First-principles data

formula  case  theory  remark  result
clean (001) surface of monoclinic HfO<sub>2</sub>  ordered monolayer of the carboxylic acid C12H24O2 (R-COOH → RCOO* + H*, R = undecyl, H* on a surface anion)  optB88-vdW on rev-vdW-DF2 geometries  this kind of calculation missed its lab check; at one density or more, includes a rearrangement of the surface  surface density that minimises the energy per molecule, of the two values 2.53 and 3.79 2.53 molecules/nm²
reaction RuCp(CO)* → Ru(Cp)* + CO* on Ru(0001)  -  RPBE//rev-vdW-DF2  this method puts whole depositions too far uphill  ΔE of reaction with adsorbates at infinite separation -0.29 eV